Simulation summary

Compound & Space group & Functional & Cell volume per atom [Å3/atom] \\
\hline
OSb2Ti6 & P-3m1 & GGA-PBEsol & 15.5 \\
ScZr2 & Cmcm & r²SCAN & 23.7 \\
rhombohedral FOSm & - & r²SCAN & 14.2 \\
NaGaSi3As2 & R3m & r²SCAN & 21.9 \\
Sc4GaO & Cmcm & r²SCAN & 17.6 \\
AgAsIn2S2 & Cmc2_1 & r²SCAN & 25.9 \\
Ir4RuSe4Te6 & C2/m & r²SCAN+rVV10 & 22.5 \\
Cd7Ge39K2Sr6 & R3 & r²SCAN+rVV10 & 24.0 \\